{"formula": "cyclo[CCCH2CH2CCCH2CH]* + * → cyclo[CCCH2CHCCCHCH2]* + H* over Rh(211)", "xc": "rev-vdW-DF2", "remark": "not checked against measurements", "reaction energy (each species adsorbed separately) [eV]": -0.08}
{"formula": "Ge_Ta in a-Ta36Si14N50", "case": "mean over sites", "xc": "PBEsol on r2SCAN geometries", "remark": "not checked against measurements; a learned potential made the glass; only 1 site gave a value", "substitution energy (against bulk Ge and bulk Ta) [eV]": 1.98}
{"formula": "reaction Ti(CH3CH(CH2)CH3)I3* + H* → TiI3* + CH3CH(CH3)CH3* on Al-terminated γ-TiAl(110)", "xc": "harmonic transition-state theory on rev-vdW-DF2", "remark": "this method missed its lab check on barriers; a lower path, on which other bonds change too, may exist", "log10 of the forward rate constant in s⁻¹ (200 °C, per site at unit coverages)": -1.6, "log10 of the forward rate constant in s⁻¹ (300 °C, per site at unit coverages)": 1.2, "log10 of the forward rate constant in s⁻¹ (400 °C, per site at unit coverages)": 3.1, "log10 of the backward rate constant in s⁻¹ (300 °C, per site at unit coverages)": -1.9}
{"formula": "NiAl", "sg": "Pm-3m, no. 221", "case": "brittle cleavage parallel to the (310) crystallographic plane, cut between atomic planes 0.90 Å apart, with Ni and Al outermost on both sides", "xc": "r²SCAN", "remark": "r2SCAN probably overstates the clean faces' magnetism", "rigid separation energy (at a rigid opening of 0.15 Å) [J/m²]": 0.112, "rigid separation energy (at a rigid opening of 0.3 Å) [J/m²]": 0.390, "rigid separation energy (at a rigid opening of 0.45 Å) [J/m²]": 0.760, "rigid separation energy (at a rigid opening of 0.6 Å) [J/m²]": 1.173, "rigid separation energy (at a rigid opening of 0.67 Å) [J/m²]": 1.371, "rigid separation energy (at a rigid opening of 0.8 Å) [J/m²]": 1.739}
{"formula": "the gas-phase dissociation GaCl(OH)2 → GaCl(OH) + OH", "xc": "PBE0-D3(BJ)//ωB97X-D3(BJ)", "remark": "not checked against measurements", "bond dissociation energy at 0 K [eV]": 4.12}
{"formula": "SiC", "sg": "P63mc, no. 186", "case": "substitutional In on the Si site at the C core of the basal 30° Shockley partial dislocation, 4H polytype, Burgers vector 1/3⟨1-100⟩, line along ⟨11-20⟩, glide plane (0001), core structure: glide set, with its core atoms paired along the line, one defect per 12.3 Å of line", "xc": "HSE06 on r2SCAN geometries", "remark": "the same calculation in r2SCAN missed its lab check in Si", "binding energy to the dislocation (positive if they attract, charge -1) [eV]": 0.92, "binding energy to the dislocation (positive if they attract, charge 0) [eV]": 1.57}
{"formula": "Ru(PF3)5(g) + 15 HCHO(g) → Ru(s) + 15 CO(g) + 5 PH3(g) + 15 HF(g)", "xc": "rev-vdW-DF2", "remark": "this method missed its lab check, putting depositions too far uphill", "electronic reaction energy [eV]": 15.52, "reaction free energy with each gas at 1 bar (200 °C) [eV]": 0.58, "reaction free energy with each gas at 1 bar (300 °C) [eV]": -2.19, "reaction free energy with each gas at 1 bar (400 °C) [eV]": -4.96}
{"formula": "free-standing 2H-MoTe2 monolayer with Cu at the Mo site", "xc": "HSE06", "remark": "the spin is unsure; such sites, shapes and spins missed their lab check", "net spin moment (charge +2) [μB]": 3, "net spin moment (charge +1) [μB]": 4}
{"formula": "hydrogen-covered germanium (110) surface", "case": "reaction GeH2(g) + H* → GeH3* (insertion in a surface bond) at a surface Ge atom, 1.36 nm² cell", "xc": "RPBE//r2SCAN+rVV10", "remark": "not checked against measurements", "adsorption energy before reaction (negative if bound) [eV]": -0.48, "reaction energy (from the separated reactants to the product) [eV]": -1.64}
{"formula": "Ca-substituted wurtzite ZnO (8.33% cation-site substitution)", "case": "(0001) film at -2% biaxial strain, one quasi-random Zn44Ca4O48 cell, single domain", "xc": "LDA", "remark": "not checked against measurements", "elastic constant C11 [GPa]": 209, "elastic constant C12 [GPa]": 139, "elastic constant C13 [GPa]": 130, "elastic constant C33 [GPa]": 247, "elastic constant C44 [GPa]": 31}
{"formula": "bare TiN(100)", "case": "reaction [C2H3O2]* + MoCl5 → Cl* + [C2H3O2]MoCl4* at a full inhibitor layer of acetic acid (bound by AcOH → C2H3O2* + ½ H2; 5.6 per nm²), 1.78 nm² cell", "xc": "rev-vdW-DF2//r2SCAN+rVV10", "remark": "not checked against measurements; from a constrained structure, not a true saddle", "transition-state energy (relative to the separated reactants) [eV]": -0.57}
{"formula": "wurtzite AlN", "case": "Be(Al)–Vac(Al) center, net spin 1 μB at charge -1 and 0 μB at charge -2", "xc": "HISS", "remark": "the spin is unsure; may be a broken-symmetry spin state; the pair isn't bound at some charges; such values missed their lab check", "emission width at 0 K (electron capture at charge -1) [eV]": 0.60, "emission width at 0 K (hole capture at charge -2) [eV]": 0.56}
{"formula": "gas-phase reaction RuCp2 + SiF(OSiH3)3 → RuCpF + Si(OSiH3)3(cyclo[CHCHCHCHCH])", "case": "second reactant: a molecular model of a fluoride; surface modeled: silica", "xc": "ωB97X-D3(BJ)", "transition-state entropy at 298 K and 1 bar (relative to the separated reactants, singlet path, step 2 of 2) [J/(mol K)]": -210.8, "zero-point contribution to the transition-state enthalpy (relative to the separated reactants, singlet path, step 2 of 2) [kJ/mol]": 3.1}
{"formula": "gas-phase reaction AlF3(PH3) → AlF3 + PH3", "xc": "a collision-limit estimate on CCSD(T)//PBE0-D3(BJ)", "remark": "not checked against measurements", "log10 of an upper bound on the high-pressure rate constant in s⁻¹ (200 °C)": 8.2, "log10 of an upper bound on the high-pressure rate constant in s⁻¹ (300 °C)": 9.7, "log10 of an upper bound on the high-pressure rate constant in s⁻¹ (400 °C)": 10.7}
{"formula": "polar Pca2₁ ZrO2 containing Gd on 6.25% of cation sites together with compensating O-site vacancies on 1.56% of O sites", "case": "(001) film at +3% biaxial strain, one quasi-random Zr30Gd2O63 cell, uniform polarization reversal through the tetragonal structure", "xc": "r2SCAN+rVV10", "remark": "not checked against measurements; the tetragonal structure is no minimum here, so the path may pass by others", "energy of the reversed state relative to the start, with the dopants left in place [meV per formula unit]": 10.3, "spontaneous polarization (half the charge switched along c) [μC/cm²]": 36.3}
{"formula": "Σ13 (510)[001] symmetric tilt grain boundary in diamond-cubic Si", "xc": "r²SCAN", "remark": "not checked against measurements; a lower structure may exist", "grain boundary energy [J/m²]": 0.705, "excess volume per area [Å]": 0.25}